CaHf(SO<sub>4</sub>)<sub>3</sub> (#161)
functional: DFT-r2SCAN
electron Fröhlich coupling constant: 8.00
Fröhlich α (holes): 12.8
average LO phonon energy: 67 meV

Hf2RuPdSb2 (I-42d)
functional: DFT-r2SCAN
electron Fröhlich coupling constant: 0.342
polaronic binding energy of a conduction electron: 9.9 meV
effective mass of the electron polaron: 0.78 m_e
Fröhlich α (holes): 0.314
hole polaron binding energy: 9.1 meV
average LO phonon energy: 29 meV